Calculated properties

- ScAlO3 perovskite (space group Pnma): PET-OMat, Reuss's bound at 300 K, on a structure that the potential relaxed and DFT didn't bulk modulus 194 GPa; vs expt.: bulk modulus 218 GPa (orthorhombic perovskite, 298 K)
- hcp Dy (space group P63/mmc): LAK bulk modulus 43 GPa; vs expt.: bulk modulus 40.5 GPa (α, 298 K)
- Cr2GaC (space group P63/mmc): vdW-DF3-opt2 bulk modulus 180 GPa; vs expt.: bulk modulus 188 GPa (MAX phase)
- Pt (space group Fm-3m): r²SCAN, Reuss's bound at 300 K bulk modulus 258 GPa; vs expt.: bulk modulus 276 GPa (fcc, 298 K, annealed)